Q: What does r²SCAN give for TiNb2As [I-4]?
A: The electronic density of states near the Fermi level (within about 0.4 eV) is 0.747 states/eV per atom.

Q: What does HSE give for a neutral molybdenum antisite on the aluminum site (14-fold site) in Al3 Mo2 V2 [R-3m] (28 atoms per supercell)?
A: The electronic density of states near the Fermi level (within about 0.4 eV) is 0.506 states/eV per atom.

Task: estimate the r²SCAN result for Mo4 Ta1 W3 [Pmmm].
Answer: electronic density of states near the Fermi level (within about 0.4 eV) 0.440 states/eV per atom

Task: estimate the MS1 result for In3 S4 [I4₁/amd].
Answer: electronic density of states near the Fermi level (within about 0.4 eV) 0.324 states/eV per atom

Task: estimate the MS-B86bl result for Hg1 In1 Pd10 Se2 [I4/mmm].
Answer: electronic density of states near the Fermi level (within about 0.4 eV) 0.361 states/eV per atom

Q: What does r²SCAN give for BaSrIn2P2 [Imma]?
A: The electronic density of states near the Fermi level (within about 0.4 eV) is 0.254 states/eV per atom, the isotropic shear modulus μ (Hill approximation) is 21.60 GPa, the Young's modulus (Voigt–Reuss–Hill average) is 53.71 GPa, the highest Gamma-point phonon wavenumber of the calculated cell is 330.5 cm^-1, the mixing enthalpy with respect to P4/nmm SrInP and P4/nmm BaInP is 13.69 meV atom⁻¹ and the ν_H is 0.243.

Task: estimate the HSE result for CaMg8Al4 [C2/m].
Answer: electronic density of states near the Fermi level (within about 0.4 eV) 0.341 states/eV per atom

Q: What does DFT-LDA give for a cobalt atom occupying a copper lattice site in Ag2 Cu1 Se4 Sn1 [I-4] (1 of 4 replaced)?
A: The electronic density of states near the Fermi level (within about 0.4 eV) is 0.503 states/eV per atom, the DOS spin polarization near E_F is -3.91 %, the total spin magnetic moment of the cell is 2.751 Bohr magnetons and the maximum local spin moment is 2.049 Bohr magnetons.

Task: estimate the r²SCAN result for a zinc atom occupying an aluminum lattice site (4-fold site) in Al3 Cu1 Pt4 Sr2 [P-4m2] (1 of 12 replaced).
Answer: electronic density of states near the Fermi level (within about 0.4 eV) 0.412 states/eV per atom

Q: What does GGA-PBEsol give for Ge1 Si1 Sn1 [P-3m1]?
A: The electronic density of states near the Fermi level (within about 0.4 eV) is 0.254 states/eV per atom.

Q: What does DFT-LDA give for a silver atom occupying a copper lattice site (next to 8 Cu) in Cu4 Pd3 [R-3] (1 of 16 replaced) (remark: doubtful)?
A: The electronic density of states near the Fermi level (within about 0.4 eV) is 0.597 states/eV per atom.

Task: estimate the r²SCAN result for N substituting for O in Ca6Al2O [C2/m] (1 in 4).
Answer: electronic density of states near the Fermi level (within about 0.4 eV) 0.732 states/eV per atom

Task: estimate the HSE result for Mn1 Sb5 Zr10 [C2].
Answer: electronic density of states near the Fermi level (within about 0.4 eV) 0.564 states/eV per atom, DOS spin polarization near E_F -5.15 % and maximum local spin moment 4.175 Bohr magnetons

Q: What does GGA-PBEsol give for a neutral vacancy on the copper sublattice (site 1 of 2) in Al2 Cu2 Ir1 Pt1 Ti2 [P-4m2] (32 atoms per supercell)?
A: The electronic density of states near the Fermi level (within about 0.4 eV) is 0.576 states/eV per atom.

Task: estimate the r²SCAN result for a tin atom occupying an indium lattice site in Au1 In1 Mg1 [F-43m] (1 of 16 replaced) (remark: doubtful).
Answer: electronic density of states near the Fermi level (within about 0.4 eV) 0.417 states/eV per atom

Q: What does HISS give for Ag1 Au2 [Pnma]?
A: The electronic density of states near the Fermi level (within about 0.4 eV) is 0.207 states/eV per atom.

Q: What does r²SCAN give for the neutral oxygen interstitial in Au5 Cr1 [Cmmm] (24 atoms per supercell)?
A: The electronic density of states near the Fermi level (within about 0.4 eV) is 0.357 states/eV per atom, the DOS spin polarization near E_F is -7.44 %, the total spin magnetic moment of the cell is 0.625 Bohr magnetons and the maximum local spin moment is 3.948 Bohr magnetons.

Task: estimate the HISS result for a neutral vacancy on the tantalum sublattice in Si4 Ta1 W1 [C2/m] (36 atoms per supercell).
Answer: electronic density of states near the Fermi level (within about 0.4 eV) 0.220 states/eV per atom

Q: What does GGA-PBEsol give for a neutral vacancy on the gallium sublattice in Al1 As1 Ga1 N1 [P222₁] (32 atoms per supercell)?
A: The electronic density of states near the Fermi level (within about 0.4 eV) is 0.188 states/eV per atom.

Q: What does r2SCAN+SOC give for Ca1 Ge2 Rh2 [I4/mmm]?
A: The electronic density of states near the Fermi level (within about 0.4 eV) is 0.331 states/eV per atom.

Q: What does DFT-LDA give for Al4 Co1 Cu1 Ni2 [P4mm]?
A: The electronic density of states near the Fermi level (within about 0.4 eV) is 0.393 states/eV per atom, the DOS spin polarization near E_F is 1.99 % and the maximum local spin moment is 0.346 Bohr magnetons.

Q: What does GGA-PBEsol give for Co3 Fe1 Ni3 Pt1 [R-3m]?
A: The electronic density of states near the Fermi level (within about 0.4 eV) is 1.124 states/eV per atom, the DOS spin polarization near E_F is -54.54 % and the maximum local spin moment is 2.862 Bohr magnetons.

Task: estimate the HSE06+D3(BJ) result for a tantalum atom occupying a niobium lattice site in 2H-niobium diselenide [P6₃/mmc] (1 of 8 replaced).
Answer: electronic density of states near the Fermi level (within about 0.4 eV) 0.493 states/eV per atom

Task: estimate the HSE result for a platinum atom occupying a silver lattice site in Ag1 Au2 Sn1 [P4/mmm] (1 of 8 replaced).
Answer: electronic density of states near the Fermi level (within about 0.4 eV) 0.260 states/eV per atom

Q: What does vdW-DF3-opt2 give for Mo1 S3 Ta1 Te1 [Pm]?
A: The electronic density of states near the Fermi level (within about 0.4 eV) is 0.367 states/eV per atom.

Q: What does r²SCAN give for a neutral vacancy on the palladium sublattice (site 2 of 5) in Au1 Bi1 Pd14 [P4/mmm] (32 atoms per supercell)?
A: The electronic density of states near the Fermi level (within about 0.4 eV) is 1.239 states/eV per atom.

Q: What does HISS give for a neutral nickel antisite on the gold site in Au1 Ni4 Tb1 [F-43m] (24 atoms per supercell)?
A: The electronic density of states near the Fermi level (within about 0.4 eV) is 0.277 states/eV per atom, the DOS spin polarization near E_F is -3.29 %, the total spin magnetic moment of the cell is 34.07 Bohr magnetons and the maximum local spin moment is 5.934 Bohr magnetons.

Q: What does r²SCAN give for ZrNb2N3 [P-6m2]?
A: The electronic density of states near the Fermi level (within about 0.4 eV) is 0.295 states/eV per atom.

Q: What does r2SCAN+SOC give for an indium atom occupying a magnesium lattice site in Mg2 Mo1 Pd9 [P4/mmm] (1 of 8 replaced)?
A: The electronic density of states near the Fermi level (within about 0.4 eV) is 0.696 states/eV per atom.

Q: What does MVS give for a neutral vacancy on the antimony sublattice (site 2 of 4) in As1 Ga1 In4 Sb4 [R3m] (30 atoms per supercell)?
A: The electronic density of states near the Fermi level (within about 0.4 eV) is 0.125 states/eV per atom.

Q: What does r2SCAN+rVV10 give for Cr2 Te4 Zn1 [Fd-3m]?
A: The electronic density of states near the Fermi level (within about 0.4 eV) is 0.143 states/eV per atom, the DOS spin polarization near E_F is 76.31 % and the maximum local spin moment is 3.258 Bohr magnetons.

Task: estimate the HSE result for In8TeSeS2 [Cm].
Answer: electronic density of states near the Fermi level (within about 0.4 eV) 0.220 states/eV per atom